We ran r2SCAN on a V_O complex with 2 N replacing 2 neighboring O, near the a-HfO2/a-InGaZn4O7 interface (0.2 Å into the amorphous HfO2 from interface 1) (remark: one site in one model; one charge is only metastable; the glass itself may hold the carrier; the defect moves or rebonds away from this site; the same calculation in HSE06 missed its lab check) and found that its transition level above valence band of amorphous InGaZn4O7 (+4/+3) is 1.59 eV, its transition level above valence band of amorphous InGaZn4O7 (+4/+1) is 1.47 eV and its transition level above valence band of amorphous InGaZn4O7 (+3/+2) is 1.59 eV.
When interstitial O near the interface of amorphous Al2O3 on amorphous InGaZn4O7 (0.3 Å into the amorphous Al2O3 from interface 2, bonded to 1 Al + 1 O at charge 0, bonded to 2 Al + 1 Ga at charge -2) is calculated with TASK (remark: one site in one model; a metastable level in HSE06; not converged with the cell's size; the same calculation in HSE06 missed its lab check), the transition level above valence band of amorphous InGaZn4O7 (0/-1) is 0.67 eV and the transition level above valence band of amorphous InGaZn4O7 (-1/-2) is 0.45 eV.